Computed values

Sc2PtGe [Fm-3m] was studied in r²SCAN, where its magnetic moment equals 0.00 Bohr magnetons per atom.
SmCuGe [P63/mmc] was studied in r²SCAN, where its elongation of the Wulff shape equals 1, its flatness of the crystal's equilibrium form equals 1.155, its area-weighted mean surface energy from the Wulff construction equals 1.29 J m-2, its formation energy of a 5 nm nanoparticle equals -0.554 eV atom⁻¹ and its degree of sphericity of the equilibrium crystal habit equals 0.93.
Within r2SCAN+rVV10, an InHg2AgS4(11-1) slab [No. 8] is found to have a surface formation energy of 0.39 J m-2.
Cs2AgTaTe4 [Fddd] was studied in r2SCAN+rVV10, where its formation enthalpy equals -0.80 eV atom⁻¹.
Within GGA-PBEsol, AlSr3As3 [No. 64] is found to have an area-weighted mean surface energy from the Wulff construction of 0.52 J m-2, a dominant facet family's share of the equilibrium crystal shape (ECS) area of 36 %, a flatness of the crystal's equilibrium form of 1.062, an elongation of the Wulff shape of 1.3, a degree of sphericity of the equilibrium crystal habit of 0.85 and a formation energy of a 5 nm nanoparticle of -0.935 eV atom⁻¹.
Within the study of a defect (r2SCAN, against HSE06's band edges), Fe on Ge's site in Mg2SnGeP4 [I-4] is found to have a defect formation energy (DFE) with EF at the center of the band gap, under defect-favoring growth conditions of 2.06 eV and a defect formation energy E_f (most stable site, EF at mid-gap, growth conditions favoring the defect) of 2.06 eV.
Within r²SCAN, InAg6Sr2 [No. 164] is found to have an elastic shear modulus of 13 GPa and a Young modulus of 37 GPa.
Within r²SCAN, a neutral missing Ta atom in TaInMg2O6 [No. 146] (Ta-rich) is found to have a formation enthalpy of 16.13 eV.
Within r²SCAN, TcVZr [No. 74] is found to have an elastic shear modulus of 59 GPa and a Young modulus of 159 GPa.
Within a search for hops corrected in HSE06 (with a learned potential, which alone relaxed some or all structures), Pd3SrO6 [No. 65] is found to have a copper interstitial migration energy along the most favorable pathway (HSE06) of 0.536 eV.
Within r2SCAN+rVV10, Cr2VC2 [No. 63] (no spin) is found to have a formation enthalpy of -0.15 eV atom⁻¹.
Al3Ni2Gd [No. 191] was studied in r²SCAN, where its average energy of a set of vacancies equals 1.57 eV.